First-principles data

At the r2SCAN+rVV10 level, AlN in the NaCl (B1) structure containing 33.3% ytterbium on the metal sites (fully relaxed Al₃₂Yb₁₆N₄₈ supercell, one special quasi-random structure) (remark: this method missed its lab check) shows a ΔE relative to wurtzite of 260.7 meV per formula unit. According to HSE06 on r2SCAN+rVV10 geometries, layered hexagonal GaN alloyed with Zn and Ti (25% and 25% of the cation sublattice, respectively), flat layers imposed (fully relaxed Ga₂₄Zn₁₂Ti₁₂N₄₈ supercell, one special quasi-random structure) (remark: not checked against measurements) has a ΔE relative to wurtzite of 236.6 meV per formula unit. According to PBEsol, AlN in the NaCl (B1) structure containing 8.33% indium on the metal sites (fully relaxed Al₄₄In₄N₄₈ supercell, one special quasi-random structure) (remark: the same calculation in r2SCAN+rVV10 missed its lab check) has a ΔE relative to wurtzite of 297.5 meV per formula unit. At the r2SCAN+rVV10 level, rock salt Al0.67Sc0.33N with Y on 8.33% of the cation sites (stress-free, one quasi-random Al28Sc16Y4N48 cell) (remark: this method missed its lab check) shows a ΔE relative to wurtzite of 126.3 meV per formula unit.